When ZnGa2GeN4 [Pm] is calculated with DFT (r2SCAN), the avg. NN distance at the Ga site (4 neighbors) is 1.949 Å.

We ran DFT (r2SCAN) on CuAu-ordered CuGaS2 [P-4m2] (remark: doubtful: two programs disagree under PBEsol) and found that its avg. NN distance at the Ga site (4 neighbors) is 2.304 Å.

We ran DFT-PBEsol on Ga1 N2 Sc1 [Pmc21] (at the lattice parameters of ScAlN2) (remark: doubtful) and found that its avg. NN distance at the Ga site (4 neighbors) is 1.983 Å.

We ran DFT (r2SCAN) on As2 B3 Ga1 Sb2 [Cm] and found that its avg. NN distance at the Ga site (4 neighbors) is 2.469 Å.

When Ga4 Ge3 P4 Si1 [Cm] is calculated with DFT (r2SCAN), the avg. NN distance at the Ga site (4 neighbors) is 2.387 Å.

We ran DFT (r2SCAN) on Ag1 Cd1 Ga1 Se3 [Cm] and found that its avg. NN distance at the Ga site (4 neighbors) is 2.444 Å.

When Ga4PAs3 [Pm] is calculated with DFT (r2SCAN), the avg. NN distance at the Ga site (4 neighbors) is 2.430 Å.

When Ga2SeS [Cm] is calculated with r²SCAN+D3(BJ), the avg. NN distance at the Ga site (4 neighbors) is 2.419 Å.

We ran DFT (r2SCAN) on Al1 As3 Ga3 Sb1 [Pm] and found that its avg. NN distance at the Ga site (4 neighbors) is 2.514 Å.

We ran DFT (r2SCAN) on Al4 As5 Ga4 P3 [Cm] and found that its avg. NN distance at the Ga site (4 neighbors) is 2.432 Å.

When gallium selenide (GaSe) [C2/m] is calculated with r²SCAN+D3(BJ), the avg. NN distance at the Ga site (4 neighbors) is 2.468 Å.